Simulation summary

## In2PSb [R3m]
PET-MAD-S 1.6 (machine-learned potential) results
elastic constant C44: 21.17 GPa

## rhombohedral ordered AlIn0.5Ga0.5O3 [R3]
DFT (PBEsol) results
elastic constant C44: 97.82 GPa
highest zone-centre vibration of the computed cell: 688.2 cm⁻¹
energy of mixing from In3GaO6 and Al3GaO6 in the R3 structure: 29.36 meV/atom
Poisson's ratio (Hill average): 0.276
longitudinal speed of sound in a polycrystal: 7.825 km/s
transverse speed of sound in a polycrystal: 4.355 km/s

## trigonal ordered HfS0.5SeTe0.5 [P3m1]
PBE+D3(BJ) results
elastic constant C44: 14.41 GPa
Poisson's ratio (Hill average): 0.211

## PdPt3SiGe3 [I4mm]
PET-OMAD-S (machine-learned potential) results
elastic constant C44: 55.85 GPa
highest zone-centre vibration of the computed cell: 361.7 cm⁻¹
energy of mixing from Pd4SiGe3 and Pt4SiGe3 in the I4mm structure: -2.685 meV/atom
Poisson's ratio (Hill average): 0.368
longitudinal speed of sound in a polycrystal: 4.206 km/s
transverse speed of sound in a polycrystal: 1.923 km/s

## hexagonal VWN2 (vanadium tungsten nitride) [P-6m2]
MACE-MPA-0 (machine-learned potential) results
elastic constant C44: 111.7 GPa
Poisson's ratio (Hill average): 0.313

## Ga5As4Sb [R3m]
SevenNet-0 (machine-learned potential) results
elastic constant C44: 17.91 GPa

## trigonal PdNi2 intermetallic [P-3m1]
EAM (force field) results
elastic constant C44: 46.98 GPa

## InVC2 [R3m]
PET-OMat-S (machine-learned potential) results
elastic constant C44: 28.57 GPa
Poisson's ratio (Hill average): 0.360
longitudinal speed of sound in a polycrystal: 5.795 km/s
transverse speed of sound in a polycrystal: 2.707 km/s
elastic Debye temperature: 375.4 K

## rhombohedral RuCo2Ni2 intermetallic [R-3m]
MACE-MPA-0 (machine-learned potential) results
elastic constant C44: 101.4 GPa
Poisson's ratio (Hill average): 0.283

## rhombohedral CoCu3 intermetallic [R-3m]
MACE-MPA-0 (machine-learned potential) results
elastic constant C44: 45.11 GPa

## rhombohedral NaTiAsCl [R3m]
PET-MAD-S 1.6 (machine-learned potential) results
elastic constant C44: 17.03 GPa
Poisson's ratio (Hill average): 0.273
longitudinal speed of sound in a polycrystal: 4.323 km/s
transverse speed of sound in a polycrystal: 2.415 km/s
elastic Debye temperature: 291.7 K

## rhombohedral ordered CdSe0.5Te0.125S0.375 [R3m]
PET-OMAD-S (machine-learned potential) results
elastic constant C44: 12.25 GPa
highest zone-centre vibration of the computed cell: 262.5 cm⁻¹
energy of mixing from Cd2SeTe and Cd2SeS in the R3m structure: 7.103 meV/atom